bare molybdenum(110), reaction [C6H17N2Si]* + Mo(CO)6 → [C6H17N2Si]Mo(CO)5* + CO at a full inhibitor layer of bis(dimethylamino)dimethylsilane (bound by SiMe2(NMe2)2 → SiC6H17N2* + ½ H2; 2.0 per nm²), 1.54 nm² surface unit cell, gas-phase pressure of 10 Pa by transition-state theory on optB88-vdW//r2SCAN+rVV10 (remark: not checked against measurements; an unconfirmed saddle; other bonds change too; with estimated vibrations) => lg(r_net / s⁻¹) per site, competing pathways excluded, T = 150 °C -18.9, lg(r_net / s⁻¹) per site, competing pathways excluded, T = 250 °C -15.7, lg(r_net / s⁻¹) per site, competing pathways excluded, T = 350 °C -13.5
m-HfO2, Si_Hf, total magnetization (μB): 0 for q = 0, 1 for q = -1, metastable minimum for q = 0 by DD-r2SCAN + one-dimensional multiphonon theory with HSE06 coupling (remark: one vibration describes it poorly; the carrier changes its orbital on the way; from an extrapolated curve; such values missed their lab check badly, and real capture can be far faster) => electron capture cross section by direct multiphonon emission at 300 K for the defect in charge state 0 6.3e-19 cm²
indium zinc oxide (amorphous, 2 In per 1 Zn), O atom (neighbours In at 2.14 Å (which has 5 O), In at 2.19 Å (5 O), In at 2.24 Å (6 O), In at 2.28 Å (6 O)), pristine, quenched model 1 by r2SCAN ΔSCF (remark: not checked against measurements; a learned potential made the glass) => XPS chemical shift ΔE_b of the O 1s level relative to its mean in the defect-free film 0.07 eV
Ga2O3 with an amorphous structure, O atom (bonded to 3 Ga; 2.88 Å from the defect) at interstitial H (charge -1; as H on metal; nearest metals Ga at 1.5 Å, Ga at 2.7 Å, Ga at 2.9 Å, Ga at 3.1 Å and Ga at 3.4 Å) by DFT (r2SCAN) (remark: such values missed their lab check; a learned potential made the glass; usually not the lowest form at this charge) => C_Q(¹⁷O) 5.07 MHz, EFG asymmetry parameter η 0.72
3-atom cobalt cluster on the bare (001) face of β-Mo2N by DFT-PBEsol (remark: the same calculation in r2SCAN+rVV10 missed its lab check; reactions weren't searched for, so a lower one may exist) => energy of the configuration with broken surface bonds relative to the lowest-energy intact one -0.83 eV
water-induced Si–O bond scission in aqueous Si(OH)2F-OSi(OH)3 (a molecular model of SiO2), associative reaction in pure water with 3 more waters included explicitly by ωB97M-V/SMD//B3LYP-D4 (remark: this method missed its lab check) => electronic energy change on forming the reactant complex from the isolated reactants -64.4 kJ/mol, electronic energy change from the separated reactants to the first transition state (forming the Si-O bond) -37.6 kJ/mol, electronic energy of formation of the first intermediate (adduct) from the isolated reactants -42.7 kJ/mol, ΔE_elec of the H-transfer transition state TS2 vs. separated reactants -17.0 kJ/mol, E_elec rel. to isolated reactants (2nd intermediate, adduct) -24.9 kJ/mol, electronic energy of the hydrogen-transfer transition state (TS3) referenced to the infinitely separated reactants -15.5 kJ/mol
dicobalt hexacarbonyl tert-butylacetylene adsorbed on Si(100)-(2×1), with one Cl on each dimer atom, adsorbed without dissociation, 0.42/nm² by r2SCAN+rVV10 => surface deformation energy 0.01 eV, adsorbate distortion energy 0.02 eV, interaction energy of adsorbate and substrate frozen in their adsorbed geometries -0.67 eV, nonlocal dispersion component of E_ads -0.50 eV
clean NiSi(010) surface (indexed in Pnma with b as the shortest axis), W atom (in F5W; bonded to 5 F, and to Si of the surface) of reacted WF6 (split into F5W (on Si) and F (on Si)), θ = 0.89 nm⁻² by r2SCAN+rVV10 (remark: the thin slab distorts; the surface is metastable, as it has a lower form; other products may be lower) => shortest W–F bond length 1.85 Å, longest W–F bond length 2.18 Å, adsorbate–substrate bond distance d(W–Si) 2.52 Å, perpendicular height above the outermost heavy atom of the adsorbate-free substrate 2.0 Å
amorphous InGaZnO4 of low density (5.53 g/cm³), O atom (bonded to 1 In, 1 Ga and 2 Zn; 3.70 Å from the defect) at interstitial H (charge -1; as H on metal; nearest metals Ga at 1.6 Å, Zn at 1.7 Å, Ga at 3.1 Å, Ga at 3.1 Å and Ga at 3.1 Å) by LAK on r2SCAN geometries (remark: such values missed their lab check; a learned potential made the glass; usually not the lowest form at this charge) => C_Q(¹⁷O) 2.24 MHz
α-In2Se3-type Ga2Se3 bilayer with AbBcA BaCcB stacking and the fourfold-coordinated cations of both layers away from the interface, sites labeled bottom to top, uppercase for anions and lowercase for cations by HSE06-D3(BJ) on r2SCAN+rVV10 geometries (remark: not checked against measurements) => Δφ (electrostatic potential in vacuum, above minus below) 31.5 mV
the gas-phase dissociation CCl2Br⁻ → CClBr + Cl⁻ by ωB97M-V//ωB97X-D3(BJ) (remark: not checked against measurements) => dissociation energy D_0 1.43 eV
antipolar orthorhombic (Pbca) Hf0.5Zr0.5O2 with Y on 6.25% of the cation sites and compensating vacancies on 1.56% of the O sites, clamped to the polar phase's (111) plane at +2% biaxial strain, in its own lowest orientation, one quasi-random Hf15Zr15Y2O63 cell by r2SCAN+rVV10 (remark: not checked against measurements) => energy referenced to the polar Pca21 film -8.9 meV per formula unit
reactant complex of the gas-phase reaction Al(CH3CH(CH3)O)(CH3)2 + cyclo[NHSiH2NHSiH2] → Al(cyclo[NSiH2NHSiH2])(CH3)2 + CH3CH(CH3)OH, singlet; second reactant: a molecular model of a silazane ring of two Si; surface modeled: silicon nitride by ωB97M-V//ωB97X-D3(BJ) (remark: not checked against measurements; a structure keeps a stray imaginary mode) => ΔH_298 with respect to the isolated reactants -93.4 kJ/mol
dipolar dissociation (DD) channel e⁻ + SiO(OH) → O⁻ + [Si(OH)]⁺ + e⁻ (gas phase) by ωB97M-V//ωB97X-D3(BJ) (remark: not checked against measurements) => thermodynamic threshold energy at 0 K 10.59 eV
amorphous Si3N4 with 4.3 NH2 and 4.3 NH per nm², RuO4 adsorbed on a full inhibitor layer of butylamine (bound by BuNH2 → C4H11N*; 1.7 per nm²), 1.16 nm² cell, gas at 10 Pa by transition-state theory on optB88-vdW//r2SCAN+rVV10 (remark: not checked against measurements; one patch of a glass that a learned potential made; the adsorbed precursor is ionized, so this holds only at about one per cell; the slab has a lower form; with estimated vibrations) => log₁₀ of the equilibrium fractional surface coverage of the undissociated molecule at 250 °C, reactions excluded -0.1
Pt(111)/w-Al0.67Sc0.33N(0001)/Pt(111) capacitor in short circuit, 8 cation planes thick, ordered alloy with zigzag chains of the rarer cation, fcc Pt strained to fit the film, abrupt single-domain model, with 1/3 N removed and 1/3 O added for each outermost cation at its top interface, at the bottom electrode by r2SCAN+rVV10 (remark: this method missed its lab check; includes any change in the interface's bonding) => ΔΦ_B for electrons (P away from electrode − P toward electrode) -0.41 eV, change in electron Schottky barrier height on polarization reversal, scaled to a thick film (P away from minus toward the electrode) -0.41 eV, effective screening length λ_eff -0.017 Å